crystal & symmetry & case & functional & remark & result \\
\hline
In5P3Sb2 & C2 & (100) surface, 14.5 Å film & DFT-r2SCAN & - & mean distance to the nearest neighbour 2.623 Å; distance between the film's outermost nuclei 14.19 Å; shortest distance between two atoms 2.541 Å \\
TiCo$_3$ & No. 194 & (0001) slab, film thickness 18.5 Å & DFT-r2SCAN & doubtful & surface energy 2.4 J/m2 \\
Hägg carbide (Fe$_5$C$_2$) & - & - & DFT-PBEsol & - & net magnetic moment 1.1 μB/atom \\
γ-MnO$_2$ & No. 12 & (001) slab, film thickness 10.5 Å & r2SCAN+rVV10 & not the ground state & surface energy 1.2 J/m2 \\
Ga5AlAs4Sb2 & Pmm2 & neutral As vacancy (site 2 of 4), 24-atom cell & DFT-PBEsol & doubtful & net spin moment of the cell 0.318 μB; largest spin moment on one atom 0.033 μB \\
Pt$_3$Cu$_{16}$Au$_2$Zn$_3$ & No. 5 & long dopant–dopant distance & DFT-r2SCAN & - & density of states within about 0.4 eV of the Fermi level 0.323 states/eV per atom; interaction energy of the pair (negative for attraction) -0.045 eV \\
Cu$_2$ZrS$_3$ & No. 11 & free-standing 2D crystal, 1L & HSE06+D3 & - & cleavage energy 0.3 J/m2 \\
La$_4$SbS$_3$ & No. 47 & - & PET-MAD-S 1.6 (machine-learned potential) & - & volume 28 Å³/atom \\
Pb$_6$SnSSe$_6$ & No. 8 & neutral V$_{Pb}$ (site 3 of 6), 42-atom simulation cell & DFT-HSE06 & - & calculated widest gap near the Fermi level 0.685 eV; calculated gap between filled and empty levels 0.000 eV \\
Mg$_2$CdSe$_3$ & No. 9 & - & DFT-HSE06 & - & calculated band gap 2.8 eV \\
InGa$_5$Te$_3$Se$_3$ & No. 8 & - & M08-SO & - & calculated band gap 3.3 eV \\
TiGeO4 & P21212 & neutral O vacancy (next to 2 Ge and 1 Ti), 24-atom cell & DD-RSH-CAM & - & calculated widest gap near the Fermi level 3.458 eV; calculated gap between filled and empty levels 3.458 eV \\
SrPdMnGe$_2$ & No. 119 & - & PET-OMat-S (machine-learned potential) & - & elastic constant C44 53.80 GPa; Poisson's ratio (Hill average) 0.268; longitudinal speed of sound in a polycrystal 4.559 km/s; transverse speed of sound in a polycrystal 2.565 km/s; elastic Debye temperature 317.9 K \\
ordered In$_{0.8}$Al$_{0.2}$P$_{0.8}$As$_{0.2}$ & No. 44 & Ru$_{In}$ (site 3 of 4), on 1 of 20 sublattice sites & DD-r2SCANH & doubtful & calculated widest gap near the Fermi level 0.720 eV \\
TlCdBr$_3$ & No. 62 & (010) slab, film thickness 8.2 Å & N12 & doubtful: it includes the strain energy of another functional's geometry & surface energy 0.0 J/m2 \\
MgZn$_2$Al$_2$ & No. 139 & (100) slab, film thickness 7.7 Å & DFT-HSE06 & doubtful & density of states within about 0.2 eV of the Fermi level 0.322 states/eV per atom \\
Mg$_2$Pd$_4$Pt$_2$B & No. 139 & - & DFT (LDA) & - & density of states within about 0.4 eV of the Fermi level 0.511 states/eV per atom \\
Pt$_3$Cu & No. 166 & - & DFT-PBEsol & - & formation energy -0.1 eV/atom \\
Co2Pt & C2/m & - & PBEsol+SOC & - & density of states within about 0.2 eV of the Fermi level 1.156 states/eV per atom; largest spin moment on one atom 1.712 μB; largest orbital moment on one atom, in size 0.080 μB \\
SnTeS$_4$ & No. 31 & Ga$_{Te}$, on 1 of 4 sublattice sites & SevenNet-0+D3(BJ) (machine-learned potential) & - & substitution energy -1.6 eV \\
MnHfF$_6$ & No. 148 & - & DFT-PBEsol & - & calculated band gap 2.6 eV \\
Al$_4$Ti$_3$C$_6$ & No. 166 & - & HSEsol & - & density of states within about 0.4 eV of the Fermi level 0.118 states/eV per atom \\
SrIrZn$_2$ & No. 166 & (10-10) slab, film thickness 9.9 Å & DFT-r2SCAN & - & work function 3.5 eV \\
PdAuAg$_4$ & No. 12 & - & DFT (LDA) & - & density of states within about 0.4 eV of the Fermi level 0.289 states/eV per atom \\
Nb$_3$Ru$_5$B$_2$ & No. 127 & neutral O$_{i}$, 40-atom simulation cell & DFT-r2SCAN & - & density of states within about 0.4 eV of the Fermi level 0.289 states/eV per atom \\
NbW$_8$ & - & film, in (100) orientation,, thickness ≈ 10 Å, Ta substituted for the outermost W & DFT-r2SCAN & doubtful & density of states within about 0.2 eV of the Fermi level 0.707 states/eV per atom \\
L12 VCo$_3$ & - & Ga$_{Co}$, on 1 of 24 sublattice sites & r2SCAN+rVV10 & - & density of states within about 0.4 eV of the Fermi level 0.768 states/eV per atom \\
NiBiF$_5$ & No. 15 & O$_{F}$ (site 1 of 3), on 1 of 20 sublattice sites & DFT-PBEsol & not the ground state & net spin moment of the cell 9 μB; largest spin moment on one atom 1.797 μB \\
Pt3Ni & R-3m & (11-20) surface, 6.8 Å film & DFT-r2SCAN & - & calculated band gap 0.0 eV \\
H$_4$CoO$_2$Br$_2$ & No. 12 & Se$_{Br}$, on 1 of 6 sublattice sites & LDA+U & - & calculated gap between filled and empty levels 0.197 eV \\
CsTlF$_2$ & No. 12 & (001) slab, film thickness 16.2 Å & DFT-PBEsol & - & ionization energy 5.5 eV \\
CN & No. 58 & (010) slab, film thickness 15.8 Å & BLYP+D3(BJ) & doubtful & work function 3.9 eV \\